First-principles data

Compound; Symmetry; Theory; Remark; Bulk modulus [GPa]
ordered Sr0.5Ca0.5PtSi0.5Ge2.5; Amm2; MACE-MPA-0 (machine-learned potential); -; 76
AgAs2AuCa2; P-6m2; PET-MAD-S 1.6 (machine-learned potential); -; 61
Bi2Sb4SeTe8; Cm; PET-OMat-S+D3(BJ) (machine-learned potential); -; 33
In2Se6Ti3; C2/m; GGA-PBEsol; -; 45
RuCoCu2; P4/mmm; r²SCAN; doubtful; 193
O7SSc4Sr2; C2/m; MACE-MPA-0 (machine-learned potential); -; 116
Hf3InTi; Cmcm; MACE-MPA-0 (machine-learned potential); -; 112
AsNTi2; R3m; GGA-PBEsol; -; 194
CoFePt; Imm2; GGA-PBEsol; -; 229
Y2Cr3FeCo2C2; Fmmm; r²SCAN; "not the ground state; doubtful"; 133
Cs3K3S2Se3Te; R3; SevenNet-0 (machine-learned potential); -; 13
ordered Mg2Si0.25Sn0.75; Pm-3m; PET-OMat-S (machine-learned potential); -; 44
ordered GaTe0.5Se0.5; P3m1; PET-OMat-S+D3(BJ) (machine-learned potential); -; 29
CCoFeGe2La2; Cm; PET-OMat-S (machine-learned potential); -; 84
Mo3Ta; Immm; PET-OMAD-S (machine-learned potential); -; 242
K2TlInAu4I8; P222; PET-MAD-S 1.6 (machine-learned potential); -; 11
Ag2PdSn; P-6m2; PET-OMAD-S (machine-learned potential); -; 99
LaO3; Cmcm; SevenNet-0 (machine-learned potential); -; 78
LiFeCl4; I-4; GGA-PBEsol; -; 5
Al4Ga3N7; R-3m; PET-OMat-S (machine-learned potential); -; 226
AgAu4; C2/m; SevenNet-l3i5 (machine-learned potential); doubtful; 125
BiIn2LiS2; I-4m2; GGA-PBEsol; -; 34
ordered RhAs0.5Sb0.5; P21/c; PET-OMat-S (machine-learned potential); -; 142
Ba2Cu3O6Tm; P4/mmm; SevenNet-l3i5 (machine-learned potential); -; 90
Ba3In2As4; C2/m; SevenNet-0 (machine-learned potential); -; 26
CaPt2Y; Amm2; GGA-PBEsol; -; 90
Ti2ZnZr3; P4/mmm; GGA-PBEsol; -; 103
HfFe4Ge2; P42/mnm; SevenNet-l3i5 (machine-learned potential); -; 148
ordered Hf0.5Zr0.5Ag; P4mm; HSE; -; 116
Sc4PdNi2Zn; R-3m; GGA-PBEsol; -; 110
CaMg5Y4; P4/mmm; PET-OMAD-S (machine-learned potential); -; 37
HfRhCuAl; F-43m; GGA-PBEsol; -; 173